We ran transition-state theory on rev-vdW-DF2//r2SCAN+rVV10 on the reaction O-[C4H12NSi]* + Hf(NMe2)4 → O-Hf(NMe2)3* + [C4H12NSi]NMe2 (Hf(NMe2)4 = tetrakis(dimethylamido)hafnium) at a full inhibitor layer of bis(dimethylamino)dimethylsilane (bound by SiMe2(NMe2)2 + H* → SiC4H12N* + C2H7N; 2.0 per nm²), less one molecule per cell, on Mo native oxide, modeled as a-MoO3 with 4.1 OH/nm² (surface cell area 1.46 nm², p = 10 Pa) (remark: not checked against measurements; a structure isn't fully relaxed; from a constrained structure, not a true saddle; its electronic state is in doubt; may be too low, as electrons probably enter the slab's coarsely sampled conduction band; one patch of a glass that a learned potential made; with estimated vibrations) and found that its base-10 logarithm of the unimolecular rate constant from the adsorbed state in s⁻¹ at 250 °C is -5.1.
We ran transition-state theory on r2SCAN+rVV10 on tetrakis(dimethylamido)hafnium adsorbed on a full inhibitor layer of (dimethylamino)trimethylsilane (bound by SiMe3(NMe2) + H* → SiC3H9* + C2H7N; 2.5 per nm²), less one molecule per cell, on amorphous Si2N2O with surface coverages of 1.7 nm⁻² for NH2, 3.4 nm⁻² for OH and 3.4 nm⁻² for NH (surface cell area 1.18 nm², p = 10 Pa) (remark: not checked against measurements; one patch of a glass that a learned potential made; the slab has a lower form; with estimated vibrations) and found that its log₁₀ of the equilibrium fractional surface coverage of the undissociated molecule at 250 °C, reactions excluded is -8.1.
We ran transition-state theory on r2SCAN+rVV10 on methoxo(methyl)bis(methylcyclopentadienyl)hafnium adsorbed on Ru(0001), with a full layer of H in fcc hollows (1.01 nm² cell, gas at 10 Pa) (remark: not checked against measurements; another reaction may be faster; crowded by its periodic images) and found that its log₁₀ of the equilibrium fractional surface coverage of the undissociated molecule at 250 °C, reactions excluded is -6.7.
We ran optB88-vdW//r2SCAN+rVV10 on the reaction F* + HfCl4 → Cl* + HfFCl3 on amorphous HfO2 with 6.7 F per nm² (1.19 nm² cell) (remark: not checked against measurements; one patch of a glass that a learned potential made; the slab has a lower form) and found that its reaction energy from the separated reactants to the adsorbed products is -1.56 eV, its ΔE_rxn (separated reactants → separated products) is 0.04 eV and its E_des of the gaseous product is 1.60 eV.
When the reaction Mo(CO)6 → Mo(CO)5* + CO* at a full inhibitor layer of (dimethylamino)dimethyl(octyl)silane (bound by SiMe2(nOct)(NMe2) → SiC11H26N* + CH3*; 1.3 per nm²), less one molecule per cell, on bare W(110) (1.48 nm² cell, gas at 10 Pa) is calculated with transition-state theory on optB88-vdW//r2SCAN+rVV10 (remark: not checked against measurements; an upper limit; with estimated vibrations), the log10 of net reaction events per site per second at 150 °C, disregarding competing reactions is 4.2, the log10 of net reaction events per site per second at 250 °C, disregarding competing reactions is 4.2 and the log10 of net reaction events per site per second at 350 °C, disregarding competing reactions is 4.1.
We ran transition-state theory on rev-vdW-DF2//r2SCAN+rVV10 on the reaction MoOCl4 → MoOCl3* + Cl* (opening one of the surface's Si-Si bonds) on Si(110), with one H on each top Si atom (1.25 nm² cell, gas at 10 Pa) (remark: this method missed its lab check on sticking probabilities; a higher saddle may lie on the way; a spin crossing wasn't calculated; an approximate top, which may be no true saddle; an electron probably moves on adsorption; its electronic state is in doubt) and found that its base-10 logarithm of the unimolecular rate constant from the adsorbed state in s⁻¹ at 250 °C is -3.5.
We ran transition-state theory on r2SCAN+rVV10 on the reaction [C4H9S]* + Si2Cl6 → Cl* + [C4H9S]Si(SiCl3)Cl2 at a full inhibitor layer of butanethiol (bound by BuSH → C4H9S* + ½ H2; 5.6 per nm²), less one molecule per cell, on bare TiN(100) (1.78 nm² cell, gas at 10 Pa) (remark: not checked against measurements; other bonds change too; the reference layer relaxed to a lower form; with estimated vibrations) and found that its log10 of the reverse rate constant in s⁻¹ at 400 °C is 0.9.
When the reaction O-[C6H12BO2]* + MoO2Cl2 → O-MoO2Cl* + [C6H12BO2]Cl at a full inhibitor layer of pinacolborane (bound by HBpin + H* → BC6H12O2* + H2; 2.7 per nm²) on a-Al2O3 with a surface OH coverage of 7.2 per nm² (surface cell area 1.11 nm²) is calculated with r2SCAN+rVV10 (remark: an unconfirmed saddle; one patch of a glass that a learned potential made; the slab has a lower form), the B–Cl distance between the reacting atoms in the transition state is 1.77 Å, the Mo–O distance between the reacting atoms in the transition state is 1.86 Å, the B–O distance between the reacting atoms in the transition state is 2.20 Å and the Mo–Cl distance between the reacting atoms in the transition state is 3.90 Å.
We ran transition-state theory on r2SCAN+rVV10 on trimethylgallium adsorbed on a full inhibitor layer of (dimethylamino)trimethylsilane (bound by SiMe3(NMe2) + H* → SiC3H9* + C2H7N; 2.8 per nm²) on a-SiO2 with a surface OH coverage of 4.1 per nm² (surface cell area 1.45 nm², p = 10 Pa) (remark: not checked against measurements; one patch of a glass that a learned potential made; the slab has a lower form; with estimated vibrations) and found that its log₁₀ of the equilibrium fractional surface coverage of the undissociated molecule at 250 °C, reactions excluded is -7.8.
We ran transition-state theory on rev-vdW-DF2//r2SCAN+rVV10 on the reaction N-H* + Hf(NEtMe)4 → N-Hf(NEtMe)3* + HNEtMe (Hf(NEtMe)4 = tetrakis(ethylmethylamido)hafnium) on amorphous Si3N4 with F and NH surface densities of 4.3 and 4.3 nm⁻², respectively (surface cell area 1.16 nm², p = 10 Pa) (remark: not checked against measurements; its edge-sharing tetrahedra may be unusually reactive; one patch of a glass that a learned potential made; the slab has a lower form; with estimated vibrations) and found that its Arrhenius activation energy for desorption of the gaseous product at 250 °C is 0.40 eV and its lg(k_des/s⁻¹) for gaseous product desorption, T = 250 °C is 9.6.
When the reaction Si(nPr)(OMe)3 → C6H15O3Si* + H* (by C-H scission; Si(nPr)(OMe)3 = trimethoxy(propyl)silane) on clean C54-TiSi2(001) (surface cell area 1.57 nm², p = 10 Pa) is calculated with transition-state theory on optB88-vdW//r2SCAN+rVV10 (remark: r2SCAN+rVV10 missed its lab check on sticking probabilities; a lower, reacted state exists; the slab has a lower form), the log10 of the reverse rate constant in s⁻¹ at 250 °C is 11.3 and the log10 of the reactive sticking probability at 250 °C is 0.0.
When the reaction aniline → NHPh* + H* (by N-H scission, on the surface's metal atoms) on bare c-TaN(100) (distorted) (surface cell area 1.54 nm², p = 10 Pa) is calculated with transition-state theory on r2SCAN+rVV10 (remark: this method missed its lab check on sticking probabilities; a structure isn't fully relaxed; the ideal slab's distortion is peculiar to this cell; with estimated vibrations), the log10 of the pre-exponential factor for the reaction from the adsorbed state in s⁻¹ at 250 °C is 14.2 and the base-10 logarithm of the unimolecular rate constant from the adsorbed state in s⁻¹ at 250 °C is 0.0.